Calculated properties

| Formula | Case | Method | Remark | I$_{IR}$ per cell (E ⊥ surface) [km/mol] |
|---|---|---|---|---|
| α-cristobalite SiO$_2$(101) slab bearing 4.9 single silanols (≡Si-OH) per square nanometer of surface | band of the O-H stretch of OH bonded to Si (one mode per cell) at the reacting site after the step O-H* + SiMe3Cl → O-SiMe2Cl* + CH4, 1.6 nm² cell | rev-vdW-DF2 | not checked against measurements; the product may have lower forms | 11 |
| amorphous InGaZnO$_4$ with 6.9 OH/nm² | band of the O-H stretch of hydrogen-bonded OH bonded to Ga and In (one mode per cell) at the reacting site after the step O-H* + AlMe3 → O-AlMe2* + CH4, 1.2 nm² cell | r²SCAN+rVV10 | not checked against measurements; one small patch, and a learned potential made the glass; the product may have lower forms | 9.8 |